compound, symmetry, theory, remark, formation energy [eV per atom], experiment
Ni3Si, Pm-3m, RPA@r2SCAN, -, -0.4, "formation enthalpy -35.5 kcal/mol, or -0.385 eV/atom (298 K)"
ordered CuAl0.5In0.5W2O8, C2, r2SCAN meta-GGA, -, -2.1, -
Ag2AuIn, P4/mmm, DFT (PBEsol), -, -0.1, -
W2VCN2, C2, PET-OMAD-S (machine-learned potential), -, -0.7, -
NbTi5C3, P31m, HSE06 hybrid DFT, -, -0.7, -
GaAl7N4P4, R3m, HSE06 hybrid DFT, -, -0.7, -
VMoWC3, P-6, RPA@r2SCAN, -, -0.1, -
In3Al3As2Sb4, P3m1, MS0, -, -0.2, -
IrAgCu2Al4, Cmm2, mBEEF, -, -0.4, -
SnNiPd, P4/nmm, DFT (PBEsol), -, -0.3, -
Y2PdRh, P4/mmm, DFT-LDA, -, -0.9, -
ordered Ga0.2Al0.8N, I-4, DFT-LDA, doubtful: it includes the strain energy of another functional's geometry, -1.5, -